{"compound": "low-density non-crystalline InGaZnO4 (mass density 4.75 g/cm³)", "system": "In atom (with a share of the trapped electrons; neighbours O at 2.06, 2.08 and 2.15 Å; nearest metal In at 2.77 Å; 2.06 Å from the defect) at an O vacancy holding one H (charge -1; as H on metal; the missing O was bonded to 2 In and 1 Zn; nearest metals In at 2.1 Å, In at 2.1 Å, Zn at 2.2 Å, Zn at 2.7 Å and Zn at 3.6 Å)", "method": "DFT (r2SCAN)", "remark": "not checked against measurements; a learned potential made the glass; metals trap two of the electrons, and in HSE06 such forms are almost never as stable as charge +1; without the cell's charged background, about 0.2 eV higher per unit of positive charge; with the core hole its sign may differ", "In 1s binding energy shift in the initial-state approximation, relative to the In mean in the pristine film [eV]": 0.33, "defect-induced initial-state shift in the In 1s binding energy of the same atom [eV]": 0.01}